Computed values

wurtzite gallium nitride in P6₃mc, hexagonal, defect pair of As on the N site and Mn on the Ga site, charge +1, spin 3/2, about Cs symmetry, nucleus: Ga with 4 N at 1.91 to 1.97 Å, 2.84 Å from the atom with the most spin, mean of 2 alike
functional: HSE
remark: the isotropic part lacks core polarization
gallium-69 hyperfine parameter along the principal axis of weakest coupling: 11.6 MHz
⁶⁹Ga principal hyperfine coupling constant (second largest in magnitude): 12.5 MHz
gallium-69 hyperfine parameter along the principal axis of strongest coupling: 14.9 MHz